First-principles data

* HCOOH(a) → HCO(a) + OH(a) on fluorine-precovered iridium (211) at 12.8 F nm⁻², supercell area of 1.09 nm²: optB88-vdW//rev-vdW-DF2 (remark: the same calculation in rev-vdW-DF2 missed its lab check on clean surfaces' barriers; the barrier may be too high, as the path starts above the reactants' lowest state; the layer rearranges into a higher form than its reference, and a lower one may exist) reaction barrier measured from the adsorbed reactant 1.89 eV, transition-state energy relative to the gas-phase reactant 0.70 eV, change in apparent activation energy relative to the clean surface, both measured from the gas phase 1.35 eV